Calculated properties

[HSE06+D3(BJ)] AgBrCl (space group No. 8), atomically thin sheet, 1L nanosheet (remark: doubtful: it includes the strain energy of another functional's geometry): ΔH_f = -0.2 eV atom⁻¹
[r2SCAN meta-GGA] CaLa2RhS6 (space group No. 148): ΔH_f = -1.7 eV atom⁻¹
[MACE-MPA-0 (machine-learned potential)] CaRu4Ge6 (space group No. 121): ΔH_f = -0.3 eV atom⁻¹
[PET-OMat-S (machine-learned potential)] SrNiSnPb2 (space group No. 107): ΔH_f = -0.3 eV atom⁻¹
[vdW-DF] Nb2WS5Se (space group No. 8), atomically thin sheet, 1L nanosheet (remark: doubtful: it includes the strain energy of another functional's geometry): ΔH_f = -1.0 eV atom⁻¹
[HSE06 hybrid DFT] GaAl4PSb4 (space group No. 44): ΔH_f = -0.3 eV atom⁻¹
[DFT (PBEsol)] Ag2Cu4BiAsSe8 (space group Amm2): ΔH_f = -0.1 eV atom⁻¹
[r²SCAN-L] MnFe3Co3 (space group No. 42) (remark: doubtful: it includes the strain energy of another functional's geometry): ΔH_f = 0.0 eV atom⁻¹